First-principles data

HSE06//r²SCAN+rVV10 predicts that initially clean, unterminated 4H-SiC(11-20) after adsorbing 29.8 nm⁻² of O (in-plane supercell area: 1.07 nm2) (remark: a rebuilt layer, which a real surface needn't reach; r2SCAN+rVV10 missed its lab check on level shifts) has a shift of the vacuum level from the unmodified surface (against the potential deep in the slab) of 2.12 eV.